compound & system & functional & remark & result \\
\hline
4H-SiC & carbon-carbon pair (C$_{i}$–C$_{Si}$), 4H polytype, charge -1, spin 1/2, on the quasi-cubic site of Si, about Cs symmetry, nucleus: C with 4 Si at 1.86 to 1.89 Å, 4.29 Å from the atom with the most spin, mean of 2 alike & PBEsol on HSE06 geometries & - & isotropic ¹³C hyperfine coupling constant 11.2 MHz; ¹³C anisotropic hyperfine parameter b (A∥ = a + 2b) 1.09 MHz; site spin magnetisation (Voronoi-cell integration) 0.011 electrons \\
cubic diamond (C) & magnesium-beryllium pair (MgC–BeC), charge +1, spin 1/2, about Cs symmetry, nucleus: C with 3 C at 1.47 to 1.51 Å and 1 Mg at 2.06 Å, 2.84 Å from the atom with the most spin & r2SCAN on HSE06 geometries & in a test radical the isotropic part was over 25% off the all-electron value & isotropic ¹³C hyperfine coupling constant 5.95 MHz; ¹³C anisotropic hyperfine parameter b (A∥ = a + 2b) -3.33 MHz \\